Computed values

With HSE06 on r2SCAN+rVV10 geometries, we obtain for ilmenite-type DyAlO3 (stress-free, space group R-3) (remark: not checked against measurements; the ilmenite-type cell's phonons weren't tested; 4f levels left out) a calculated E$_{g}$ of 6.5 eV.
With r2SCAN, we obtain for antipolar Pbca-ZrO$_{2}$ with 9.38% of the host cations replaced by silicon (stress-free, Zr$_{29}$Si$_{3}$O$_{64}$ SQS supercell, one configuration) (remark: not checked against measurements) a calculated E$_{g}$ (counting any defect levels) of 4.0 eV.
Calculations on monoclinic ZrO$_{2}$ of space group P21/c doped with Nb at a 12.5% cation-site fraction and N at a 6.25% anion-site fraction (stress-free, Zr$_{28}$Nb$_{4}$O$_{60}$N$_{4}$ SQS supercell, one configuration) with HSE06 on r2SCAN+rVV10 geometries (remark: not checked against measurements) yield a calculated E$_{g}$ (counting any defect levels) of 4.1 eV.
With LDA, we obtain for Pca2₁ ZrO$_{2}$ with 3.12% Be on cation sites, compensated by vacancies on 1.56% of O sites ((111) growth plane, 0% biaxial strain, disorder represented by a single quasi-random Zr$_{31}$BeO$_{63}$ supercell) (remark: not checked against measurements) a calculated E$_{g}$ (counting any defect levels) of 3.6 eV.
Calculations on perovskite SrTiO3 with 7 Zr for Ti in 8 formula units (one quasi-random cell, stress-free, space group P-1) with HSE06 on r2SCAN+rVV10 geometries (remark: not checked against measurements) yield a calculated E$_{g}$ of 4.6 eV.
Calculations on polar orthorhombic (Pca21) Hf0.5Zr0.5O2 with Ga on 3.12% of the cation sites, Sc on 3.12% of the cation sites and compensating vacancies on 1.56% of the O sites (stress-free, one quasi-random Hf15Zr15GaScO63 cell, uniform polarization reversal through the tetragonal structure) with HSE06 on r2SCAN+rVV10 geometries yield a calculated E$_{g}$ (at the transition state) of 5.2 eV.
Calculations on a rutile TiO$_{2}$ supercell (8 formula units) with 1 Te substituting for Ti (stress-free, space group Cm) with r2SCAN+rVV10 (remark: not checked against measurements) yield a calculated E$_{g}$ of 1.0 eV.
Calculations on (Gd, Sc)-codoped Hf$_{0.5}$Zr$_{0.5}$O$_{2}$ in the antipolar Pbca structure (3.12% and 3.12% cation substitution, respectively, with compensating vacancies at 1.56% of O sites) (stress-free, Hf$_{15}$Zr$_{15}$GdScO$_{63}$ SQS supercell, one configuration) with PBEsol (remark: not checked against measurements; 4f levels left out) yield a calculated E$_{g}$ (counting any defect levels) of 3.5 eV.
With HSE06 on r2SCAN+rVV10 geometries, we obtain for a rutile TiO$_{2}$ supercell (8 formula units) containing 1 oxygen vacancy and 2 Al substituting for Ti (lowest arrangement found, (101) film strained 50% of the way to the lattice of SnO2, space group P1) (remark: not checked against measurements) a calculated E$_{g}$ of 3.8 eV.
Calculations on Sc-substituted wurtzite AlN (12.5% cation-site substitution) (stress-free, Al$_{42}$Sc$_{6}$N$_{48}$ SQS supercell, one configuration) with HSE06 (remark: this method missed its lab check) yield a calculated E$_{g}$ (counting any defect levels) of 5.4 eV.
Calculations on Pca2₁ Hf$_{0.5}$Zr$_{0.5}$O$_{2}$ with 6.25% Ti on the cation sites ((001) growth plane, -3% biaxial strain, disorder represented by a single quasi-random Hf$_{15}$Zr$_{15}$Ti$_{2}$O$_{64}$ supercell) with r2SCAN (remark: not checked against measurements) yield a calculated E$_{g}$ (counting any defect levels) of 3.4 eV.
Calculations on Pca2₁ Hf$_{0.5}$Zr$_{0.5}$O$_{2}$ with 3.12% Sr on cation sites, compensated by vacancies on 1.56% of O sites (stress-free, Zr$_{16}$Hf$_{15}$SrO$_{63}$ SQS supercell, one configuration) with HSE06 on r2SCAN+rVV10 geometries (remark: not checked against measurements) yield a calculated E$_{g}$ (counting any defect levels) of 5.2 eV.